Crystal & Symmetry & Case & Method & Remark & Result \\
\hline
hexafluorobutadiene adsorbed on amorphous SiO2 with 4.1 Si-CH3 per nm² & - & coverage 0.69 per nm², intact & rev-vdW-DF2//r2SCAN+rVV10 & not checked against measurements; one small patch, and a learned potential made the glass; at best metastable, as a reacted form is lower in r2SCAN+rVV10 & ΔE$_{ads}$ (negative means binding) -0.48 eV \\
a parallel bilayer of boron phosphide on MoS2 with its upper layer shifted 5/12 of the cell's long diagonal from AbA Ab stacking & - & sites lettered from the bottom, anions in capitals, strained to a common lattice, AbA Bc is at 1/3 & r2SCAN+rVV10 & not checked against measurements & energy relative to AbA Bc stacking 8.78 meV per unit cell; vertical separation between the closest atomic planes of neighboring layers 3.421 angstrom; change in electrostatic potential from the bottom vacuum to the top vacuum 189.2 mV \\
polar orthorhombic (Pca21) Hf0.5Zr0.5O2 with Al on 12.5% of the cation sites and compensating vacancies on 3.12% of the O sites & - & (111) film at 0% biaxial strain, one quasi-random Hf14Zr14Al4O62 cell, single domain, axis 1 the long one and 3 along the polarization as counted from fluorite & DFT (PBEsol) & not checked against measurements; a more distorted form of the stress-free polar phase is lower; linear only in small strains & C11 295 GPa; C22 354 GPa; C33 341 GPa; C23 115 GPa; C13 94 GPa; C12 118 GPa \\
bare Cu(111) slab & - & bis(cyclopentadienyl)ruthenium adsorbed on a full inhibitor layer of 3-hexyne (bound by hexyne → C6H9* + ½ H2; 2.7 per nm²), less one molecule per cell,, surface cell area 1.48 nm², p = 10 Pa & transition-state theory on optB88-vdW//r2SCAN+rVV10 & not checked against measurements; with estimated vibrations & log10 θ$_{eq}$ of the intact molecule at 250 °C, neglecting reactions -3.6 \\
alpha-Al$_2$O$_3$ & R$\bar{3}$c, rhombohedral & scandium dopant on an aluminum site (ScAl), direction-averaged, at a neutral defect density of 1e20 cm^-3 & r2SCAN + T-matrix and Boltzmann transport & this method missed its lab check & relative lowering of the 300 K lattice thermal conductivity 13 %; additional thermal resistivity at 300 K 3.6 m K/kW \\
GaSb & - & aluminum interstitial (Al$_\text{i}$) & DD-RSH-CAM + a hydrogenic model with r2SCAN's band mass & an unsure finite-size correction; a lower state may be missing; spin-orbit coupling matters here, and is left out; this method missed its lab check & E(0/+) - E$_{VBM}$ 1.01 eV; E$_{CBM}$ - E(0/+) 0.00 eV \\
the reaction NH2* → NH* + H* on Si-terminated tetragonal MoSi2(112) & - & - & RPBE//rev-vdW-DF2 & not checked against measurements & Δ$_r$E for separately adsorbed species 0.11 eV \\
perovskite SrTiO3 with 1 Ba for Sr in 4 formula units & - & (111) film clamped to the lattice of SrRuO3, space group Pm, pseudocubic axes a ≤ b ≤ c & DFT (PBEsol) & the same calculation in r2SCAN+rVV10 missed its lab check; functionals disagree on how polar it is; for one orientation of the dopants; the cell is polar, so this may be a frozen ferroelectric's response; r2SCAN+rVV10 missed a lab check of how strain shifts anatase's soft mode; omits the quantum motion that keeps real SrTiO3 non-polar & frequency of the a-polarised soft phonon 89 1/cm; soft-mode wavenumber along b 97 1/cm; frequency of the soft mode polarized along c 97 1/cm; soft-mode fraction of the ionic dielectric constant along a 0.65; soft-mode fraction of the ionic dielectric constant along b 0.38; fractional soft-mode contribution to ε$_{ion}$ along c 0.38 \\
the reaction HCl* → Cl* + H* on Mo(110) precovered with 5.3 Cl per nm² & - & 1.12 nm² cell & r2SCAN+rVV10//rev-vdW-DF2 & the same calculation in rev-vdW-DF2 missed its lab check on clean surfaces' barriers; any barrier to entering the layer is left out; the saddle is mainly another motion than the bond's breaking & transition-state energy referenced to the vapor-phase reactant -0.16 eV \\
Rh(PF3)⁻ formation by gas-phase elimination of atomic Cl from RhCl(PF3)⁻ & - & - & ωB97M-V//ωB97X-D3(BJ) & not checked against measurements; unsure, as CCSD(T) disagrees & dissociation energy D_0 5.03 eV \\
gas-phase oxidative addition WCp2 + H2 → WH2Cp2 & - & - & r2SCAN-D4//ωB97X-D3(BJ) & the same calculation in ωB97M-V missed its lab check on activation energies; strong spin-orbit coupling is left out & TS enthalpy relative to isolated reactants (triplet surface, T = 298 K) 60.7 kJ mol⁻¹ \\
amorphous CaMgSi2O6 & - & reaction Mg-O + H2O → Mg-OH + H-O of one molecule with one Mg-O bond, at one 2.1 Å bond picked for a low transition state, with the attacked Mg bonded to 4 O, and the leaving O to 1 Si, 1 Mg and 2 Ca at angles of 92°, 97° and 110° to the bond & PBE0-D3(BJ) on r2SCAN+rVV10 geometries & a learned potential made the glass & theoretical electronic gap of the cell at k = 0 before the gas molecule enters 6.69 eV; theoretical Γ-point band gap of the supercell in the pre-reaction complex 6.71 eV \\
Te-I & - & substitutional hydrogen dopant (HTe), atoms exchanged with reservoirs of the pure elements & hybrid DFT (HSE06) & an unsure finite-size correction; not checked against measurements & defect formation enthalpy with the Fermi energy at midgap 0.81 eV; favoured charge state with the Fermi energy at the middle of the band gap -1 e; formation energy at the VBM for charge state +1 0.88 eV; formation energy at the VBM for charge state -1 1.17 eV \\
KAu$_4$In$_6$ & P$\bar{6}$m2, hexagonal & r2SCAN lattice parameters and atomic positions & LAK & - & ρλ along the a axis at constant λ 21.8 ×10⁻¹⁶ Ω m²; ρ₀λ product along c (constant mean free path approximation) 13.7 ×10⁻¹⁶ Ω m²; ρ$_{0λ}$ from the directionally averaged conductivity in the constant-mean-free-path approximation 18.2 ×10⁻¹⁶ Ω m² \\
the second transition state in the aqueous cleavage of the Ga-As bond of Ga(OH)2(H2O)-AsH2 (a cluster model of GaAs) by HF2⁻ & - & 3 further explicit waters, etchant at 1 mol/L, a path on which the metal first binds the new group; at this point: H transfer & ωB97M-V/SMD//B3LYP-D4 & - & Ga-As WBO (bond to leaving group) 0.79; IAO-derived charge of the gallium center 1.19 e; intrinsic atomic orbital (IAO) charge of the departing arsenic 0.17 e \\
the gas-phase dissociation SnMe2I2 → SnMe2I + I & - & - & B2GP-PLYP-D3(BJ)//ωB97X-D3(BJ) & not checked against measurements & ΔE$_{diss}$(0 K) 2.85 eV \\
NiSi & Pnma, orthorhombic & nickel antisite on the silicon site (NiSi) & r2SCAN + dilute-defect thermodynamics & not checked against measurements & apparent activation energy of defect formation at 300 °C in the perfectly stoichiometric compound 1.76 eV; E$_f$^eff (300 °C, 0.2 at.% excess Ni) -0.01 eV; E$_f$^eff (300 °C, 0.2 at.% excess Si) 4.22 eV \\
single cobalt adatom on Ru(0001) whose surface layer is a quarter In & - & - & transition-state theory on RPBE with PBEsol's prefactor & not checked against measurements; the added element's arrangement is assumed & single-path hopping rate in the most favorable direction at 25 °C 0.00024 s⁻¹; single-path hopping rate in the most favorable direction at 100 °C 0.43 s⁻¹; single-path hopping rate in the most favorable direction at 250 °C 2200 s⁻¹; single-path hopping rate in the most favorable direction at 400 °C 250000 s⁻¹ \\
low-density a-InGaZnO$_4$ (ρ = 5.53 g/cm³) & - & Ga atom (neighbours O at 1.82, 1.84, 1.84 and 1.88 Å; nearest metal In at 2.93 Å), non-defective cell, melt-quench realization 1 & LAK ΔSCF on r2SCAN geometries & not checked against measurements; a learned potential made the glass & gallium 2p core-level binding energy minus its mean value in the film without defects 0.00 eV \\
the gas-phase ion-pair formation e⁻ + SiMe2(nBu) → SiMe2⁻ + nBu⁺ (rearranged) + e⁻ & - & - & PBE0-D3(BJ)//ωB97X-D3(BJ) & not checked against measurements & 0 K thermochemical threshold energy 9.15 eV \\
Be-doped rock-salt MgO (4 Be replacing Mg in 16 formula units) & - & one quasi-random cell, (111) film clamped to the lattice of VN, space group P1, pseudocubic axes a ≤ b ≤ c & PBEsol on r2SCAN+rVV10 geometries & not checked against measurements; for one orientation of the dopants & mean O Born charge Z* parallel to a -1.95 e; average O Born charge Z* parallel to b -1.95 e; Born effective charge along c averaged over all O ions -1.94 e \\
Y$_5$Ni$_2$Bi & I4/mcm, tetragonal & r2SCAN lattice parameters and atomic positions & r2SCAN + SOC + Boltzmann transport with a constant mean free path & not checked against measurements & three-axis-averaged transverse orbital Δρ/ρ(0) at Bℓ = 100 T nm (ℓ the mean free path) 5.8 %; three-axis-averaged transverse orbital Δρ/ρ(0) at Bℓ = 1000 T nm (ℓ the mean free path) 120 %; longitudinal Lorentz-force magnetoresistance Δρ/ρ$_0$ (three-axis mean, B × mean free path = 100 T nm) 3.1 %; longitudinal Lorentz-force magnetoresistance Δρ/ρ$_0$ (three-axis mean, B × mean free path = 1000 T nm) 39 % \\
unsupported (110) slab of rutile TiO$_2$ (space group P42/mnm) containing 4 cation layers & - & peroxo groups on both faces, from 2 extra O on each per 38 Å², 2×1 cell & one-shot HSE06 on r2SCAN+rVV10 orbitals and geometries & not checked against measurements & specific surface energy (mean of both faces, relative to the crystal and free O2 at 0 K) 1.5 J/m²; E$_{ads}$ per O bound as peroxide (vs. bare film + O$_2$, negative if favorable) 1.241 eV; ionisation potential shift relative to the clean slab (measured from the bulk valence band maximum, averaged over the two faces) 0.26 eV \\
bond scission in a free Cr(PF$_3$)$_2$ molecule to form Cr(PF$_3$) and PF$_3$ & - & - & B2GP-PLYP-D3(BJ)//ωB97X-D3(BJ) & not checked against measurements; spin-contaminated & ΔE$_{diss}$(0 K) 0.24 eV \\
gas-phase DEA reaction SiHF$_2$I + e⁻ → SiHFI⁻ + F & - & - & ωB97M-V//ωB97X-D3(BJ) & not checked against measurements & 0 K thermochemical threshold energy 4.20 eV \\
SF$_6$ adsorption on clean Ia-3 In$_2$O$_3$(111) & - & molecular adsorption, coverage 0.56 nm⁻² & ωB97M-V//r2SCAN+rVV10 & not checked against measurements & ΔE$_{ads}$ (negative means binding) -0.42 eV \\
clean (100)-oriented TiN surface & - & reaction [C5H7O2]* + Mo(C6H6)2 → [C5H7O2]Mo(C6H6)* + C6H6 at a full inhibitor layer of acetylacetone (enol) (bound by Hacac → C5H7O2* + ½ H2; 3.4 per nm²), simulation cell cross-section 1.78 nm² & r2SCAN+rVV10 & not checked against measurements; a structure isn't fully relaxed & E(adsorbed products) − E(separated reactants) 0.90 eV; overall energy change of reaction from isolated reactants to isolated products 1.26 eV \\
HF$_2$⁻ attack on Zn(OH)(H$_2$O)$_2$–OIn(OH)$_2$(H$_2$O) with Zn–O bond rupture in water (molecular model of indium, gallium, zinc or tin oxides such as IGZO or ITO) & - & 3 extra explicit H2O, [etchant] = 1 M, incoming ligand coordinates to the metal first & B3LYP-D4/C-PCM & this method missed its lab check; the metal has fewer neighbors than in many solids, so may react far more easily than its film; the metal may hold too few waters; ωB97M-V's barriers on metals are below measured ones; forms with a further bridge, which can be much lower, were left out & free energy rise between the two structures that determine the ωB97M-V barrier (25 °C) 37.2 kJ mol⁻¹ \\
dipolar dissociation (DD) channel e⁻ + SeBr(NH$_2$) → [NH$_2$]⁻ + [SeBr]⁺ + e⁻ (gas phase) & - & - & ωB97M-V//ωB97X-D3(BJ) & not checked against measurements & 0 K thermochemical threshold energy 10.97 eV \\
bare W(110) slab & - & reaction Mo(CO)6 → Mo(CO)5* + CO* at a full inhibitor layer of bis(dimethylamino)dimethylsilane (bound by SiMe2(NMe2)2 → SiC4H12N* + C2H6N*; 1.3 per nm²), less one molecule per cell,, surface cell area 1.48 nm², p = 10 Pa & transition-state theory on r2SCAN+rVV10 & not checked against measurements; an unconfirmed saddle; with estimated vibrations & log10 A (s⁻¹), reaction from the adsorbed state, 250 °C 13.1; log10(k/s⁻¹) from the adsorbed state at 250 °C 12.6 \\
Al(CH3CH(CH2)CH3)(CH3CH(CH3)O) adsorbed on Al-terminated γ-TiAl(110) & - & - & rev-vdW-DF2 & - & net atoms-in-molecules (AIM) charge of the adsorbate -0.53 e; adsorption-induced work function change at a coverage of one adsorbate per 1.37 nm² -0.44 eV; wavenumber of the stiffest harmonic adsorbate mode 3015 1/cm \\
gaseous TaCl2(NMe2) & - & name: dichloro(dimethylamido)tantalum & ωB97M-V//ωB97X-D3(BJ) & a ground state's spin is unsure & Ta 5d character of the excess-electron orbital in the relaxed anion 53 %; Ta 6s character of the excess-electron orbital in the relaxed anion 40 %; proportion of the additional electron's orbital in the relaxed negative ion not described by the free atoms' occupied shells 5 %; √⟨r²⟩ of the excess-electron orbital at the anion's equilibrium structure 2.0 angstrom \\